With HSE06@PBE, we obtain for O6TeTl6 [R-3] a calculated lowest direct bandgap of 2.437 eV.
Calculations on MgSiO3 [C2/m] (+0.75% uniaxial strain along [010]) with GGA-PBEsol yield a calculated lowest direct bandgap of 4.540 eV. In experiments on unstrained MgSiO3 (enstatite, Pbca), the band gap is 8.8 eV (300 K, normal-incidence specular reflectance).
With HSE06@PBE, we obtain for Si2Sn [I-4m2] (-1.5% equibiaxial strain in (001)) (remark: doubtful: the step to a band edge, which was taken from another method's bands, may not hold here) a calculated lowest direct bandgap of 0.837 eV.
With HSE06@PBE, we obtain for AgIO4 [I-42m] a calculated lowest direct bandgap of 2.436 eV.